crystal & space group & system & theory & remark & result \\
\hline
orthorhombic MnNiLiO₄ & Imma & - & r2SCAN & - & magnetization M 0.14 Bohr magnetons per atom \\
trigonal Ni₂CoLi₅Si₄ & P-3m1 & - & r2SCAN & - & atomic volume 11.9 Å3/atom \\
triclinic IrBaK₃O₅ & P1 & - & r2SCAN & - & crystallographic density Dx 5.02 g/cm³; energy of cohesion 4.16 eV per atom \\
Li2MnO2 & P42/nmc & - & r2SCAN & - & maximum on-site magnetic moment 3.92 μ_B; saturation magnetization 0.00 T; energy change from FM to the most stable non-FM ordering -174.8 meV per magnetic atom \\
triclinic MnVO₇As & P1 & element: Mg & r2SCAN+U & - & average binding energy of interstitial Mg 6.65 eV per atom; average Mg insertion potential vs. Mg metal 3.32 V; ΔV/V0 on Mg insertion 12.8 %; energy of the Mg-filled structure relative to competing phases -1 meV/atom; average magnesium insertion voltage 3.32 V \\
monoclinic Be₂BH₄F₃ & P2₁ & orbitals: B Be F H & r2SCAN+rVV10 & - & exfoliation energy (E_exf) 9.1 meV/Å^2; B s contribution to the monolayer valence band maximum 0.0 %; B p contribution to the monolayer valence band maximum 52 %; Be s contribution to the monolayer valence band maximum 0.0 %; Be p contribution to the monolayer valence band maximum 0.0 %; F s contribution to the monolayer valence band maximum 0.0 % \\
rhombohedral NiPbF₆ & R-3 & - & PBE & - & ΔEf -1.85 eV per atom \\
hexagonal BeNaP & P6₃/mmc & - & DD-r2SCANH & - & smallest vertical gap relative to the band gap Eg, both from DD-r2SCANH 0.45 eV \\
orthorhombic Eu₂SiN₃H & Immm & - & HSE06 & - & theoretical VBM–CBM gap 1.44 eV \\
hexagonal RhMnAs & P-62m & - & r2SCAN+rVV10 & - & magnetization M 0.00 Bohr magnetons per atom \\
Dy3TiBi5 & P63/mcm & compare: mixture & PBEsol & 4f levels left out & GGA-PBEsol atomic volume 26.21 Å3/atom; E_f (PBEsol) -0.674 eV per atom \\
trigonal Eu₂OCl₂ & P-3m1 & - & PBE & - & crystallographic density Dx 4.98 g/cm³; E_hull (compound itself excluded from the hull) 157 meV/atom; energy of cohesion 4.41 eV per atom; total density of states (TDOS) at EF 0.34 per eV per atom \\